PtSnTe [Pca21], (100) surface, 13.0 Å film by BEEF-vdW → calculated E_gap 0.0 eV